First-principles data

LC-ωPBE-D3(BJ)/SMD//B3LYP-D4 predicts that the aqueous oxidation of the Si-H bond of SiH2(NH2)-H (a cluster model of hydrogen-rich nitride or polysilazane) by HO2⁻ (3 further explicit waters, etchant at 1 mol/L, multistep oxidation) (remark: this method missed its lab check; no saddle was found, so a constrained structure stands in for it) has a Gibbs energy of the first transition state relative to the separated reactants (Si-O forms, 25 °C) of 27.2 kJ/mol. LC-ωPBE-D3(BJ)/SMD//B3LYP-D4 predicts that the aqueous SiF3-CH2Si(OH)3 + H2O reaction (Si–C cleavage, cluster model of SiC or SiCO) (3 further explicit waters, in pure water, associative path) (remark: this method missed its lab check; no saddle was found, so a constrained structure stands in for it) has a Gibbs energy of the first transition state relative to the separated reactants (Si-O forms, 25 °C) of 23.8 kJ/mol. ωB97M-V/SMD//B3LYP-D4 predicts that H3PO4-assisted hydrolysis of the Si–O bond in Si(OH)3-OHf(OH)3 (hafnium silicate cluster model) in aqueous solution (3 further explicit waters, etchant at 1 mol/L, associative path) (remark: this method missed its lab check; in ωB97M-V/SMD it lies below a neighboring minimum, so is no barrier from that side; includes the metal's uptake of water; the metal may hold too few waters; forms with a further bridge, which can be much lower, were left out) has a Gibbs energy of the first transition state relative to the separated reactants (Si-O forms and 2 H transfers, 25 °C) of -1.1 kJ/mol and a Gibbs energy of the second transition state relative to the separated reactants (Si-O breaks, 25 °C) of -5.9 kJ/mol. PBE0-D3(BJ)/SMD//B3LYP-D4 gives the aqueous cleavage of the Ta-O bond of TaO(OH)2-OTaO(OH)2 (a cluster model of Ta2O5) by H2O2 (keeping its O-O bond) (3 further explicit waters, etchant at 1 mol/L, a path on which the metal first binds the new group) (remark: this method missed its lab check; includes the metal's uptake of water; the metal may hold too few waters; forms with a further bridge, which can be much lower, were left out) a Gibbs energy of the first transition state relative to the separated reactants (Ta-O forms, 25 °C) of -36.2 kJ/mol, a Gibbs energy of the first intermediate relative to the separated reactants (with the bond whole and a new group other than water on the metal, 25 °C) of -64.8 kJ/mol, a Gibbs energy of the second intermediate relative to the separated reactants (with the bond whole and a new group other than water on the metal, 25 °C) of -66.9 kJ/mol, a Gibbs energy of the third transition state relative to the separated reactants (2 H transfers, 25 °C) of -38.0 kJ/mol and a Gibbs energy of the third intermediate relative to the separated reactants (with the bond whole and a new group other than water on the metal, 25 °C) of -73.7 kJ/mol. ωB97M-V/SMD//B3LYP-D4 predicts that aqueous W-O scission with H2O2 as the etching species (no O-O cleavage, WO2(OH)-OWO2OH cluster for WO3) (3 further explicit waters, etchant at 1 mol/L, a path on which the metal first binds the new group) (remark: this method missed its lab check; includes the metal's uptake of water; the metal may hold too few waters; forms with a further bridge, which can be much lower, were left out) has a Gibbs energy of the first transition state relative to the separated reactants (W-O forms, 25 °C) of -21.2 kJ/mol, a Gibbs energy of the first intermediate relative to the separated reactants (with the bond whole and a new group other than water on the metal, 25 °C) of -37.0 kJ/mol, a Gibbs energy of the second transition state relative to the separated reactants (H transfer, 25 °C) of -8.0 kJ/mol, a Gibbs energy of the second intermediate relative to the separated reactants (with the bond whole and a new group other than water on the metal, 25 °C) of -31.7 kJ/mol and a Gibbs energy of the third transition state relative to the separated reactants (W-O breaks and H transfer, 25 °C) of -13.6 kJ/mol. LC-ωPBE-D3(BJ)/SMD//B3LYP-D4 predicts that aqueous Si-O scission with F⁻ as the etching species (SiF3-OSiH3 cluster for SiO2) (6 further explicit waters, etchant at 1 mol/L, associative path) (remark: this method missed its lab check; no saddle was found, so a constrained structure stands in for it) has a Gibbs energy of the first transition state relative to the separated reactants (Si-F forms, 25 °C) of 17.8 kJ/mol. LC-ωPBE-D3(BJ)/SMD//B3LYP-D4 gives Ti(OH)3-NH2 + HO2⁻ in water, Ti-N cleavage with the O-O bond of HO2⁻ preserved (cluster model of the oxidized surface of a nitride of Ti) (3 further explicit waters, etchant at 1 mol/L, a path on which the metal first binds the new group) (remark: this method missed its lab check; includes the metal's uptake of water; the metal may hold too few waters) a Gibbs energy of the first transition state relative to the separated reactants (Ti-O forms and 2 H transfers, 25 °C) of -14.8 kJ/mol, a Gibbs energy of the second transition state relative to the separated reactants (Ti-N breaks, 25 °C) of -25.9 kJ/mol and a Gibbs energy of the product complex relative to the separated reactants (25 °C) of -68.2 kJ/mol. LC-ωPBE-D3(BJ)/SMD//B3LYP-D4 predicts that F⁻ cleavage of Si-C in SiF3-CH2NH2(aq), a cluster model of a low-κ film as made or after plasma (3 further explicit waters, etchant at 1 mol/L, associative path) (remark: this method missed its lab check; no saddle was found, so a constrained structure stands in for it) has a Gibbs energy of the first transition state relative to the separated reactants (Si-O forms and H transfer, 25 °C) of 47.8 kJ/mol. ωB97M-V/SMD//B3LYP-D4 gives the aqueous oxidation of the Si-Si bond of SiF3-SiH(SiH3)2 (a cluster model of silicon) by HO2⁻ (3 further explicit waters, etchant at 1 mol/L, multistep oxidation) (remark: this method missed its lab check; no saddle was found, so a constrained structure stands in for it) a Gibbs energy of the first transition state relative to the separated reactants (Si-O forms, 25 °C) of 18.3 kJ/mol. ωB97M-V/SMD//B3LYP-D4 predicts that the wet-etch reaction in which aqueous HF2⁻ breaks the Ge-Ge bond of germanium modeled as a GeH2(GeH3)-GeH3 cluster (4 further explicit waters, etchant at 1 mol/L, direct path with no adduct) (remark: this method missed its lab check; no saddle was found, so a constrained structure stands in for it) has a Gibbs energy of the first transition state relative to the separated reactants (Ge-F forms and Ge-Ge breaks, 25 °C) of 143.0 kJ/mol. ωB97M-V/SMD//B3LYP-D4 gives aqueous HCl attack on the In-O bond joining In(OH)2(H2O) and OGa(OH)2(H2O) in a cluster model of an In/Ga/Zn/Sn oxide like IGZO or ITO (3 further explicit waters, etchant at 1 mol/L, its parts already together, a path on which the metal first binds the new group) (remark: this method missed its lab check; includes the metal's uptake of water; the metal may hold too few waters; forms with a further bridge, which can be much lower, were left out) a Gibbs energy of the first transition state relative to the separated reactants (In-Cl forms, 25 °C) of -73.5 kJ/mol and a Gibbs energy of the product complex relative to the separated reactants (25 °C) of -94.7 kJ/mol. ωB97M-V/SMD//B3LYP-D4 gives the aqueous cleavage of the Si-O bond of Si(CH3)2(OH)-OSiH3 (a cluster model of a low-k organosilicate) by water (helped by NH3) (3 further explicit waters, etchant at 1 mol/L, associative path) (remark: this method missed its lab check; in ωB97M-V/SMD it lies below a neighboring minimum, so is no barrier from that side) a Gibbs energy of the first transition state relative to the separated reactants (Si-O forms and H transfer, 25 °C) of 79.8 kJ/mol.